Computed values

Q: What does r²SCAN give for monoclinic AuPtLa2 in P2_1/m, #11?
A: The G-modulus is 18.3 GPa, the modulus of elasticity in tension is 50.8 GPa, the Poisson's ratio ν is 0.39, the theoretical density is 10.5 g/cm3, the B is 76.6 GPa and the AU is 0.99.